Calculated properties

Crystal & System & Method & Result \\
\hline
Ge(OH)$_2$F–SiH$_3$ molecule in water & bond at the dash intact, prior to any attack & ωB97M-V/SMD//B3LYP-D4 & Ge-Si Wiberg bond order (bond to the leaving group) 0.90; intrinsic atomic orbital charge on the central Ge 1.39 e; intrinsic atomic orbital charge on the leaving Si 0.44 e; HOMO energy -10.649 eV; LUMO energy (may be a diffuse state) 0.698 eV \\
the first transition state in the aqueous cleavage of the Ge-Si bond of Ge(SiH3)(OH)2-SiH3 (a cluster model of SiGe) by two HF & 3 further explicit waters, etchant at 1 mol/L, its parts already together, direct path with no adduct; at this point: Ge-F forms and Ge-Si breaks & ωB97M-V/SMD//B3LYP-D4 & Ge-Si Wiberg bond order (bond to the leaving group) 0.08; intrinsic atomic orbital charge on the central Ge 1.34 e; intrinsic atomic orbital charge on the leaving Si -0.26 e; Ge-F Wiberg bond order (forming bond) 0.58 \\
the first intermediate in the aqueous cleavage of the Ge-Si bond of Ge(SiH3)(OH)2-SiH3 (a cluster model of SiGe) by F⁻ & 1 further explicit water, etchant at 1 mol/L, associative path; at this point: adduct & ωB97M-V/SMD//B3LYP-D4 & Ge-Si Wiberg bond order (bond to the leaving group) 0.94; intrinsic atomic orbital charge on the central Ge 0.89 e; intrinsic atomic orbital charge on the leaving Si 0.41 e; Ge-F Wiberg bond order (new bond) 0.18 \\
the second transition state in the aqueous oxidation of the Ge-Si bond of Ge(SiH3)2F-SiH3 (a cluster model of SiGe) by H2O2 & 3 further explicit waters, etchant at 1 mol/L, multistep oxidation; at this point: Ge-O forms, Ge-Si breaks, O-O breaks and 2 H transfers & ωB97M-V/SMD//B3LYP-D4 & Ge-Si Wiberg bond order (bond to the leaving group) 0.62; intrinsic atomic orbital charge on the central Ge 0.22 e; intrinsic atomic orbital charge on the leaving Si 0.74 e; Ge-O Wiberg bond order (forming bond) 0.10 \\
the second transition state in the aqueous oxidation of the Ge-Si bond of Ge(SiH3)(OH)2-SiH3 (a cluster model of SiGe) by H2O2 with H3O⁺ & 3 further explicit waters, etchant at 1 mol/L, its parts already together, multistep oxidation; at this point: Ge-Si breaks & ωB97M-V/SMD//B3LYP-D4 & Ge-Si Wiberg bond order (bond to the leaving group) 0.57; intrinsic atomic orbital charge on the central Ge 0.61 e; intrinsic atomic orbital charge on the leaving Si 0.78 e \\
first transition state in the aqueous oxidation of the Ge-Si bond of GeH(OH)2-SiH3 (a cluster model of SiGe) by H2O2 & 3 further explicit waters, etchant at 1 mol/L, multistep oxidation; at this point: Si-O forms and 2 H transfers & ωB97M-V/SMD//B3LYP-D4 & Ge-Si Wiberg bond order (bond to the leaving group) 0.89; intrinsic atomic orbital charge on the central Ge 0.92 e; intrinsic atomic orbital charge on the leaving Si 0.58 e \\
second transition state in the aqueous oxidation of the Ge-Si bond of Ge(SiH3)(OH)2-SiH3 (a cluster model of SiGe) by ClO⁻ & 3 further explicit waters, etchant at 1 mol/L, multistep oxidation; at this point: Ge-O forms, Ge-Si breaks and O-Cl breaks & ωB97M-V/SMD//B3LYP-D4 & Ge-Si Wiberg bond order (bond to the leaving group) 0.72; intrinsic atomic orbital charge on the central Ge 0.80 e; intrinsic atomic orbital charge on the leaving Si 0.62 e; Ge-O Wiberg bond order (forming bond) 0.12 \\
the first intermediate in the aqueous cleavage of the Ge-Si bond of Ge(SiH3)2(OH)-SiH3 (a cluster model of SiGe) by F⁻ & 3 further explicit waters, etchant at 1 mol/L, associative path; at this point: adduct & ωB97M-V/SMD//B3LYP-D4 & Ge-Si Wiberg bond order (bond to the leaving group) 0.97; intrinsic atomic orbital charge on the central Ge 0.34 e; intrinsic atomic orbital charge on the leaving Si 0.44 e; Ge-F Wiberg bond order (new bond) 0.18 \\
first transition state for Ge–Si bond cleavage in Ge(OH)$_2$F-SiH$_3$ (SiGe cluster model) by HF in water & 3 further explicit waters, etchant at 1 mol/L, associative path; at this point: Ge-F forms and 2 H transfers & ωB97M-V/SMD//B3LYP-D4 & Ge-Si Wiberg bond order (bond to the leaving group) 0.91; intrinsic atomic orbital charge on the central Ge 1.37 e; intrinsic atomic orbital charge on the leaving Si 0.46 e; Ge-F Wiberg bond order (forming bond) 0.14 \\